| Formula | Symmetry | Method | Remark | Result |
|---|---|---|---|---|
| huntite-type HoAl3(BO3)4 | - | DFT (r2SCAN) | - | ε(0) 10.1 |
| Ba3In2O5Te | P4/mmm, no. 123 | r2SCAN + SOC | The undoped crystal's own electrons and holes change the coefficient by 10 μV/K or more up to 10¹⁹ per cm³ at 300 K, up to 10²⁰ at 600 K and up to 10²⁰ at 900 K, and the second set's often at heavier doping and lower temperature too. Those values, of which some even have their sign reversed, hang on the gap, and on giving electrons and holes the same relaxation time. r2SCAN usually makes a gap too narrow. HSE06 gives these bands a gap of 0.42 eV | undoped thermopower S at room temperature with relaxation time inversely proportional to the DOS -118 μV K⁻¹; undoped thermopower S at 600 K with relaxation time inversely proportional to the DOS -110 μV K⁻¹; undoped thermopower S at 900 K with relaxation time inversely proportional to the DOS -105 μV K⁻¹ |
| FeVAsO6 | P42nm, no. 102 | r2SCAN+U | - | rms vibrational amplitude of iron along a single axis at T = 298 K 0.061 Å; rms vibrational amplitude of vanadium along a single axis at T = 298 K 0.058 Å; rms vibrational amplitude of arsenic along a single axis at T = 298 K 0.051 Å; rms vibrational amplitude of oxygen along a single axis at T = 298 K 0.066 Å |
| orthorhombic Cu2GeSe3 | - | r2SCAN + SOC | The undoped crystal's own electrons and holes change the coefficient by 10 μV/K or more up to 10²¹ per cm³ at 300 K, up to 10²¹ at 600 K and up to 10²¹ at 900 K, and the second set's often at heavier doping and lower temperature too. Those values, of which some even have their sign reversed, hang on the overlap, and on giving electrons and holes the same relaxation time. r2SCAN can close a real gap | undoped Seebeck coefficient at room temperature 3 μV K⁻¹; undoped Seebeck coefficient at 600 K -8 μV K⁻¹; undoped Seebeck coefficient at 900 K -12 μV K⁻¹ |
| zinc-blende BP | - | DFT (r2SCAN) | - | average linear TEC at T = 1000 K 5.9 10⁻⁶/K; average linear TEC at T = 1300 K 6.1 10⁻⁶/K |
| Nb3VO8 | Cm, no. 8 | r2SCAN+U | has imaginary modes; without LO-TO splitting | maximum zone-center phonon frequency (no LO-TO splitting) 836 cm⁻¹ |
| KMgPO4·H2O | Pmn21, no. 31 | DFT (r2SCAN) | without LO-TO splitting | maximum zone-center phonon frequency (no LO-TO splitting) 3577 cm⁻¹ |
| ScAlCO | P63mc, no. 186 | r2SCAN + SOC | - | n_i(900 K) 2.4e+16 cm⁻³ |